Calculated properties

reaction Al(CH3)2Cl* → Al(CH3)Cl* + CH3* on Al/Ni-terminated NiAl(110) precovered with 2.4 dmap per nm², 1.64 nm² cell, dmap: 1-dimethylamino-2-propoxide | rev-vdW-DF2 (remark: the layer has a lower arrangement that the search missed; the barrier may be too high, as the path starts above the reactants' lowest state; the layer rearranges into a higher form than its reference, and a lower one may exist) | length of the breaking Al-C bond in the transition state 2.81 Å | ν‡ (magnitude of the imaginary frequency, fixed slab) 18 cm-1 | q_ads(TS), net Bader charge -0.11 e | ZPVE correction to the forward barrier height -0.01 eV